Computed values

With r²SCAN+rVV10, we obtain for Cu(111) on TaN-ended Ta2N(10−11) (ε-Fe2N structure) an interface separation energy of 2.57 J/m^2, a work of adhesion (capped at twice the metal surface energy) of 2.57 J/m^2, a contact angle (CA) of 67.4 ° and an interface distance d_int of 1.98 Å.

Calculations on a Li₂Se(110)/AgAlSe₂(101) stack with r²SCAN+rVV10 yield a work of separation per unit area of 0.664 J/m^2, a minimum interfacial distance of 2.30 Å and an interface dipole (ID) of -0.935 eV.

Calculations on Fm-3m TiN(100) on I4/mmm Sr3Ti2O7(001) with r²SCAN+rVV10 (remark: this method failed a lab check: work of separation) yield a work of separation per unit area of 0.845 J/m^2.

Calculations on a BaF₂(111)/Zn₂SiO₄(213̄1) stack with r²SCAN+rVV10 yield a work of separation per unit area of 0.789 J/m^2, a minimum interfacial distance of 1.88 Å and an interface dipole (ID) of -1.29 eV.

Calculations on I4/mmm Rb2HgO2(001) on F-43m CdTe(100) with r²SCAN+rVV10 yield a work of separation per unit area of 0.354 J/m^2, a minimum interfacial distance of 2.13 Å and an interface dipole (ID) of -1.89 eV.

With r²SCAN+rVV10, we obtain for a TaS₂(0001)/VN(100) stack a work of separation per unit area of 1.43 J/m^2, a minimum interfacial distance of 2.52 Å and a junction contact potential of 2.39 eV.

With r²SCAN+rVV10, we obtain for a CaWO₄(001)/ZnAs(100) stack a work of separation per unit area of 0.480 J/m^2, a minimum interfacial distance of 2.11 Å and an interface dipole (ID) of -0.401 eV.

With r²SCAN+rVV10, we obtain for CoAl(110)/W₂C(101) an interface separation energy of 3.87 J/m^2, a work of adhesion (capped at twice the metal surface energy) of 3.87 J/m^2, a contact angle (CA) of 63.4 ° and an interface distance d_int of 1.89 Å.

Calculations on V(110)/BeO(112̄0) with r²SCAN+rVV10 (remark: this method failed a lab check: a work of adhesion's change between two substrates) yield an interface separation energy of 1.30 J/m^2, a work of adhesion (capped at twice the metal surface energy) of 1.30 J/m^2 and a contact angle (CA) of 124 °.

Calculations on a NaCl(100)/Nd₂O₂Se(011̄1) stack, lattice match 2 with r²SCAN+rVV10 yield a work of separation per unit area of 0.525 J/m^2, a minimum interfacial distance of 2.32 Å and an interface dipole (ID) of -0.323 eV.

Calculations on a monoclinic MoO₂(010)/TiO₂(100) [P4₂/mnm] stack with r²SCAN+rVV10 (remark: this method failed a lab check: work of separation) yield a work of separation per unit area of 2.05 J/m^2.

With r²SCAN+rVV10, we obtain for a LiCl(100)/monoclinic BiVO₄(010) stack a work of separation per unit area of 0.693 J/m^2, a minimum interfacial distance of 2.02 Å and an interface dipole (ID) of -0.115 eV.

Calculations on P-31m Ta2N(10-10) on F-43m BN(110) with r²SCAN+rVV10 (remark: this method failed a lab check: work of separation) yield a work of separation per unit area of 2.32 J/m^2.

Calculations on an Ag₂F(011̄1)/ZnF₂(100) stack with r²SCAN+rVV10 (remark: this method failed a lab check: work of separation) yield a work of separation per unit area of 0.608 J/m^2.

Calculations on P42/mnm MgF2(110) on Pm-3m LaAlO3(110) with r²SCAN+rVV10 yield a work of separation per unit area of 1.32 J/m^2, a minimum interfacial distance of 1.84 Å and an interface dipole (ID) of 0.801 eV.

With r²SCAN+rVV10, we obtain for a Nb₃Pt(110)/CdF₂(110) stack, lattice match 2 (remark: this method failed a lab check: work of separation) a work of separation per unit area of 2.96 J/m^2.